Within Quantum ESPRESSO (PBE, equivalent core), the dimerized H<sub>3</sub>C–Si(O)–Si–SH surface strained by +1% is found to have a Si 2p shift of the left atom of 0.59 eV and a Si 2p shift of the right atom of 0.38 eV. the Si–O–Si(NH) dimer terminated by H<sub>2</sub>N (left) and F (right) and strained by +2% was studied in VASP (PBE, half hole), where its Si 2p shift of the left atom equals 1.43 eV and its Si 2p shift of the right atom equals 1.98 eV. the H<sub>2</sub>N-Si-Si-CH<sub>3</sub> dimer structure was studied in VASP (PBE, half hole), where its Si 2p shift of the left atom equals 0.69 eV and its Si 2p shift of the right atom equals 0.35 eV. Within r2SCAN ΔSCF with a full core hole, the dimerized H<sub>2</sub>N–Si(NH)–Si–NH<sub>2</sub> surface strained by +1% is found to have a Si 2p shift of the left atom of 0.93 eV and a Si 2p shift of the right atom of 0.59 eV. Within VASP (PBE, half hole), the H–Si–O–Si–F dimer structure under +0.5% strain is found to have a Si 2p shift of the left atom of 1.09 eV and a Si 2p shift of the right atom of 1.90 eV. Within VASP (PBE, initial state), the dimerized H<sub>3</sub>CO–Si(O)(O)–Si–SH surface strained by −1% is found to have a Si 2p shift of the left atom of 1.41 eV and a Si 2p shift of the right atom of 0.36 eV. the Si–CH<sub>2</sub>–Si dimer with H<sub>2</sub>N on the left Si atom and H on the right was studied in VASP (PBE, half hole), where its Si 2p shift of the left atom equals 0.92 eV and its Si 2p shift of the right atom equals 0.58 eV. the Si(O)–Si dimer terminated by H<sub>3</sub>CO on the left and OH on the right was studied in VASP (PBE, initial state), where its Si 2p shift of the left atom equals 0.63 eV. Within VASP (PBE, initial state), the dimerized H<sub>3</sub>CO–Si(O)(O)–Si–CCH surface strained by −1% is found to have a Si 2p shift of the left atom of 1.46 eV and a Si 2p shift of the right atom of 0.13 eV. H2N–Si–O–Si(O)–OH dimers at −1% strain was studied in VASP (PBE, half hole), where its Si 2p shift of the left atom equals 1.42 eV and its Si 2p shift of the right atom equals 2.13 eV. Within VASP (PBE, half hole), the H<sub>3</sub>C–Si–CH<sub>2</sub>–Si–CH<sub>3</sub> surface dimer under +2% strain is found to have a Si 2p shift of the left atom of 0.46 eV and a Si 2p shift of the right atom of 0.46 eV. the H–Si–O–Si–NH<sub>2</sub> dimer configuration under +0.5% strain was studied in r2SCAN ΔSCF with a full core hole, where its Si 2p shift of the left atom equals 1.19 eV and its Si 2p shift of the right atom equals 1.34 eV. Within VASP (PBE, initial state), the HO–Si(O)–O–Si–CH<sub>3</sub> surface dimer is found to have a Si 2p shift of the left atom of 0.76 eV and a Si 2p shift of the right atom of 0.36 eV. Within VASP (PBE, initial state), a surface of H<sub>3</sub>CO–Si–Si(O)–PH<sub>2</sub> dimers at a strain of +1% is found to have a Si 2p shift of the left atom of 0.35 eV. Within Quantum ESPRESSO (PBE, equivalent core), the dimerized H<sub>2</sub>N–Si(CH<sub>2</sub>)–Si–CH<sub>3</sub> surface strained by +1.5% is found to have a Si 2p shift of the left atom of 0.52 eV and a Si 2p shift of the right atom of 0.26 eV. HO–Si–CH2–Si–CH3 dimers was studied in Quantum ESPRESSO (PBE, equivalent core), where its Si 2p shift of the left atom equals 1.06 eV and its Si 2p shift of the right atom equals 0.62 eV.